Computed values

formula & functional & remark & 0 K bond dissociation energy [eV] \\
\hline
gas-phase dissociation InMe2(NiPr2) → InMe2 + NiPr2 & r2SCAN-D4//ωB97X-D3(BJ) & not checked against measurements & 2.38 \\